DFT results

DFT-PBE run on orthorhombic ytterbium(II) hydride (Pnma, no. 62) finished: net moment = 0.00 μB/atom